First-principles data

With DFT-PBEsol, we obtain for hexagonal VSn (P6/mmm) a volume of 19 Å³ per atom.